First-principles data

Within HSE06, Ag3LaGa2O6 in No. 12 is found to have a calculated bandgap of 2.3 eV.
wurtzite boron phosphide was studied in SCAN+rVV10, where its calculated maximum gap around the Fermi energy equals 1.271 eV and its calculated HOMO-LUMO gap equals 1.271 eV. Measurements on BP (F-43m) find a band gap of 2.0 eV (298 K).
Within r2SCAN, the (110) surface of LaScGa2 in Fm-3m (12.5 Å film) is found to have a work function of 3.5 eV.
The (11-20) surface of KRhF6 in R-3 (3.7 Å film) was studied in r2SCAN, where its maximum local spin moment equals 1.125 Bohr magnetons.
MgHfNi4 in F-43m was studied in AM05, where its DOS within ~0.4 eV of EF equals 0.765 states/eV per atom.
The (001) surface plane of SrMgAu in No. 62 (4.5 Å thick layer) was studied in MS1 (remark: doubtful), where its work function equals 2.4 eV.
The (11-20) surface plane of NaNiO6I in No. 149 (7.4 Å thick layer) was studied in HSE06, where its total magnetic moment per atom equals 0.1 μB/atom.
Within r²SCAN+rVV10, Sc2In2GaN5 in C2/m is found to have an atomic volume of 11 Å^3/atom.
Within r2SCAN, substitutional Au on the Pd site (site 2 of 7) in Pt3Pd13 in No. 38 (1 out of 26) is found to have a lattice parameter along the a axis of 7.871 angstrom, a b-axis lattice constant of 7.821 angstrom, a cell length c of 7.823 angstrom, an avg. dopant–NN distance (12 neighbors) of 2.787 angstrom and a per-atom volume change ΔV/V0 of 0.539 %.
Within r2SCAN, the (001) surface plane of Mn2Zn5 in No. 15 (10.2 Å thick layer) (remark: not the ground state) is found to have a work function of 3.9 eV.
Within PBEsol, the (010) surface plane of ordered GaP0.5Sb0.5 in No. 12 (5.5 Å thick layer) is found to have an average nearest-neighbor distance of 2.540 angstrom, a slab thickness between the outermost nuclei of 3.833 angstrom and a smallest interatomic separation of 2.403 angstrom.
Within PET-OMat-S (machine-learned potential), Ba4Zn2BiSb3 in No. 8 is found to have a transverse elastic wave velocity in the polycrystal of 1.615 km s⁻¹ and a ΘD (elastic) of 159.5 K.
Within r2SCAN, neutral antisite Rh on the Au sublattice (site 2 of 2) in YRhAu2 in No. 119 (32 atoms/cell) is found to have a mean radial displacement of the defect's first coordination shell (positive outward) of -0.033 angstrom and a largest displacement of a host atom of 0.088 angstrom.
Substitutional P on the S site (site 3 of 4) in RbSbS2 in No. 2 (1 out of 16) was studied in DD-RSH-CAM, where its calculated HOMO-LUMO gap equals 1.670 eV, its total spin magnetic moment of the cell equals 1 Bohr magnetons and its maximum local spin moment equals 0.463 Bohr magnetons.
Within HSE06, a neutral vacancy on the Rb sublattice in RbMg4P2As in No. 123 (vs. pure elements, 32 atoms/cell) (remark: doubtful: it includes the strain energy of another functional's geometry) is found to have an E_form of 3.3 eV.
Within r2SCAN, substitutional F on the O site (next to 2 Ta) in Ba3ScTa2O9 in No. 164 (1 out of 18) is found to have a DOS within ~0.4 eV of EF of 0.247 states/eV per atom.
The (010) surface plane of Ga3NPSb in No. 8 (5.6 Å thick layer) was studied in r2SCAN, where its conduction band minimum below the vacuum level equals 4.4 eV.
Within MACE-MPA-0 (machine-learned potential), the (010) surface plane of ordered Mg0.5Cd0.25Zn0.25Se in No. 8 (10.4 Å thick layer) is found to have an E_surf of 0.3 J m-2.
Mg2ScPd2 in No. 164 was studied in PET-OMAD-S (machine-learned potential), where its C44 equals 31.32 GPa, its Poisson's ratio from the Hill-averaged bulk and shear moduli equals 0.335, its longitudinal acoustic velocity (polycrystalline average) equals 4.741 km s⁻¹, its transverse elastic wave velocity in the polycrystal equals 2.364 km s⁻¹ and its ΘD (elastic) equals 295.3 K.
Within r²SCAN+SOC, Y substituting for La (12-fold site) in MgLaSn2 in I-42m (1 in 8) (remark: doubtful: it includes the strain energy of another functional's geometry) is found to have a ΔE_sub of 0.2 eV.
Within HISS+SOC, V3WRh8 in No. 12 is found to have a calculated bandgap of 0.0 eV.
Within r²SCAN+rVV10, a neutral vacancy on the Ca sublattice in K3CaHP2O8 in No. 12 (60 atoms/cell) is found to have a total spin magnetic moment of the cell of 2 Bohr magnetons and a maximum local spin moment of 0.208 Bohr magnetons.
Sr3Au2Sn2 in No. 12 was studied in HISS, where its DOS within ~0.4 eV of EF equals 0.360 states/eV per atom.
A neutral vacancy on the W sublattice in NbWCrMn in No. 216 (vs. pure elements, 32 atoms/cell) was studied in MACE-MPA-0 (machine-learned potential), where its E_form equals 3.2 eV.